- amorphous InGaZnO₄, Zn atom (bonded to 4 O; to 5 O without the defect; 3.48 Å from the defect) at an O vacancy holding one H (charge +1; as H on metal; the missing O was bonded to 1 In, 1 Ga and 2 Zn; nearest metals Ga at 1.9 Å, Zn at 2.3 Å, Zn at 2.4 Å, In at 2.5 Å and Zn at 3.2 Å): r²SCAN (remark: not checked against measurements; a learned potential made the glass; without the cell's charged background, about 0.2 eV higher per unit of positive charge; with the core hole its sign may differ) initial-state ΔBE(Zn 1s) vs. the Zn mean in the defect-free film -0.02 eV, initial-state Zn 1s core-level binding energy shift relative to the same atom in the defect-free structure 0.11 eV
- amorphous indium zinc oxide with an atomic In:Zn ratio of 1:1, Zn atom (bonded to 4 O; 3.35 Å from the defect) at an O vacancy holding two H (charge 0; as two H on metals; the missing O was bonded to 4 In; nearest metals In at 2.1 Å, In at 2.1 Å, In at 2.3 Å, In at 2.5 Å and In at 3.5 Å): r²SCAN (remark: not checked against measurements; a learned potential made the glass; includes a lasting rearrangement of the glass; with the core hole its sign may differ) initial-state ΔBE(Zn 1s) vs. the Zn mean in the defect-free film -0.09 eV, initial-state Zn 1s core-level binding energy shift relative to the same atom in the defect-free structure 0.00 eV
- amorphous In-Ga-Zn oxide (In:Ga:Zn = 1:3:6), Zn atom (bonded to 6 O; to 4 O without the defect; 2.48 Å from the defect) at interstitial H (charge +1; as a hydroxyl; nearest metals Ga at 2.3 Å, Zn at 2.5 Å, In at 2.6 Å, In at 2.9 Å and Ga at 2.9 Å): r²SCAN (remark: not checked against measurements; a learned potential made the glass; without the cell's charged background, about 0.2 eV higher per unit of positive charge; with the core hole its sign may differ) initial-state ΔBE(Zn 1s) vs. the Zn mean in the defect-free film -0.28 eV, initial-state Zn 1s core-level binding energy shift relative to the same atom in the defect-free structure 0.03 eV
- amorphous indium zinc oxide with an atomic In:Zn ratio of 1:3, Zn atom (bonded to 4 O; 2.31 Å from the defect) at an O vacancy (charge +2; the missing O was bonded to 1 In and 3 Zn; nearest metals Zn at 2.0 Å, Zn at 2.3 Å, In at 2.6 Å, Zn at 2.7 Å and Zn at 3.3 Å): r²SCAN (remark: not checked against measurements; a learned potential made the glass; without the cell's charged background, about 0.2 eV higher per unit of positive charge; with the core hole its sign may differ) initial-state ΔBE(Zn 1s) vs. the Zn mean in the defect-free film 0.53 eV, initial-state Zn 1s core-level binding energy shift relative to the same atom in the defect-free structure 0.40 eV